r²SCAN+U run on CeInGa2I6 (space group #146) finished: hole mass (in the ab plane) = 0.64 m_e, hole mass (along c) = 1.8 m_e
r²SCAN+U+rVV10 run on LiVCl4 (space group #2) finished: hole mass (at 8° from a) = 2.3 m_e, hole mass (at 14° from c) = 4.6 m_e, hole mass (at 12° from the normal to the ac plane) = 22 m_e
r²SCAN+rVV10 run on SrAg2NpCl8 (space group P-1) finished: hole mass (at 3° from c) = 2.4 m_e, hole mass (at 18° from the normal to the bc plane) = 5.3 m_e, hole mass (at 27° from [110]) = 13 m_e
r²SCAN+rVV10 run on RhAt3 (space group C2/m) finished: hole mass (at 9° from [101]) = 1.1 m_e, hole mass (along b) = 2.0 m_e, hole mass (at 8° from [10−1]) = 4.3 m_e
r²SCAN+rVV10 run on CuVP2S6 (space group P1) finished: hole mass (at 11° from [110]) = 1.8 m_e, hole mass (at 16° from the normal to the ab plane) = 3.1 m_e, hole mass (at 15° from [1−10]) = 4.4 m_e
r²SCAN+rVV10 run on Rb2IrBr4F2 (space group I4/mmm) finished: hole mass (in the ab plane) = 6.0 m_e, hole mass (along c) = 4.8 m_e
r²SCAN+rVV10 run on C16H16Cl2GaNO3 (space group P-1) finished: hole mass (at 18° from [110]) = 11 m_e, hole mass (along [1−10]) = 28 m_e
DFT-r2SCAN run on stannite CuZn2GaSe4 (space group I-42m) finished: hole mass (in the ab plane) = 0.85 m_e, hole mass (along c) = 0.76 m_e
DFT-r2SCAN run on β-BaMo2TeO9 finished: hole mass (along b) = 4.0 m_e, hole mass (along a) = 6.3 m_e, hole mass (along c) = 44 m_e
DFT-r2SCAN run on HgPdF5 (space group #15) finished: hole mass (along c) = 0.36 m_e
r²SCAN+rVV10 run on C13H14F2N6O2 (space group P-1) finished: hole mass (along b) = 2.6 m_e, hole mass (at 16° from [10−1]) = 31 m_e
DFT-r2SCAN run on RbK3F4 (space group Cmmm) finished: hole mass (along c) = 4.4 m_e, hole mass (along a) = 5.0 m_e, hole mass (along b) = 12 m_e
r²SCAN+U run on KFeO2 (space group Pbca) finished: hole mass (along c) = 9.8 m_e, hole mass (along a) = 17 m_e
r²SCAN+rVV10 run on Li4HgSb2 (space group #166) finished: hole mass (in the ab plane) = 0.46 m_e, hole mass (along c) = 0.91 m_e
r²SCAN+rVV10 run on FeSbO2At (space group #11) finished: hole mass (along b) = 0.47 m_e
r²SCAN+U run on Cu2Mn2O7 (space group #15) finished: hole mass (at 3° from [101]) = 8.2 m_e, hole mass (along b) = 8.2 m_e, hole mass (at 16° from [10−1]) = 30 m_e
DFT-r2SCAN run on orthorhombic lutetium molybdate finished: hole mass (along c) = 28 m_e
DFT-r2SCAN run on Ca3V2O3S4 (space group #173) finished: hole mass (in the ab plane) = 37 m_e, hole mass (along c) = 0.63 m_e
r²SCAN+rVV10 run on C30H38O6 (space group #2) finished: hole mass (at 12° from the normal to the ac plane) = 1.9 m_e, hole mass (at 11° from [101]) = 11 m_e
r²SCAN+U run on LiBiNiF6 (space group #102) finished: hole mass (in the ab plane) = 13 m_e, hole mass (along c) = 5.4 m_e
r²SCAN+rVV10 run on ZrP2S6 (space group R3) finished: hole mass (in the ab plane) = 1.2 m_e, hole mass (along c) = 7.4 m_e
r²SCAN+rVV10 run on IrSbSe4 (space group #12) finished: hole mass (at 9° from the normal to the bc plane) = 0.22 m_e, hole mass (at 9° from c) = 1.4 m_e, hole mass (along b) = 2.6 m_e
DFT-r2SCAN run on K2BO3 (space group #194) finished: hole mass (in the ab plane) = 6.6 m_e
DFT-r2SCAN run on BiCmO2Cl2 (space group #99) finished: hole mass (in the ab plane) = 2.5 m_e, hole mass (along c) = 29 m_e
DFT-r2SCAN run on Na3PSe3S (space group #161) finished: hole mass (in the ab plane) = 0.68 m_e, hole mass (along c) = 2.4 m_e
DFT-r2SCAN run on K2ZnZr2F12·6H2O (space group #14) finished: hole mass (along a) = 5.8 m_e
r²SCAN+rVV10 run on LiTlHg2S4 (space group #121) finished: hole mass (in the ab plane) = 0.74 m_e, hole mass (along c) = 0.90 m_e
r²SCAN+rVV10 run on C10H16O (space group #4) finished: hole mass (normal to the ab plane) = 7.1 m_e, hole mass (along b) = 30 m_e
r²SCAN+rVV10 run on (HCl)2(Br2) (space group #2) finished: hole mass (at 3° from b) = 2.5 m_e, hole mass (at 4° from a) = 7.0 m_e, hole mass (at 2° from the normal to the ab plane) = 39 m_e
DFT-r2SCAN run on CaPbLa2O6 (space group #146) finished: hole mass (in the ab plane) = 2.0 m_e, hole mass (along c) = 3.6 m_e
DFT-r2SCAN run on α-KAl(NH2)4 finished: hole mass (along c) = 2.7 m_e, hole mass (along b) = 4.3 m_e, hole mass (along a) = 5.6 m_e
DFT-r2SCAN run on barium germanate (BaGeO3) (space group #15) finished: hole mass (at 5° from a) = 1.4 m_e, hole mass (along b) = 6.8 m_e, hole mass (at 5° from the normal to the ab plane) = 17 m_e